{"formula": "monoclinic Y5B", "sg": "No. 13", "xc": "r2SCAN", "remark": "the magnetic order is undecided", "net magnetic moment μ [μB/atom]": 0.00}